First-principles data

Calculations on YIrC [P4₂/mmc] with r²SCAN+rVV10 yield a largest principal value of the plasma frequency tensor of 5.59 eV and a plasma frequency anisotropy (ω_p,max − ω_p,min) of 2.55 eV.
Calculations on Sr₂TlN [Cmcm] with r²SCAN+rVV10 yield a largest principal value of the plasma frequency tensor of 3.89 eV and a plasma frequency anisotropy (ω_p,max − ω_p,min) of 3.07 eV.
Calculations on La₃ZrSb₅ [P6₃/mcm] with r²SCAN+rVV10 yield a largest principal value of the plasma frequency tensor of 4.64 eV and a plasma frequency anisotropy (ω_p,max − ω_p,min) of 2.87 eV.
With r²SCAN+rVV10, we obtain for NiTaTe₅ [Cmcm] a largest principal value of the plasma frequency tensor of 4.13 eV and a mean in-plane plasma energy ħω_p of 3.52 eV.